crystal, symmetry, case, method, volume [Å³ per atom]
ordered Si0.375Ge0.625O2, P1, at 1.5 GPa, PBEsol, 12.4
PdPt5, C2/m, at 7.5 GPa, EAM (force field), 14.6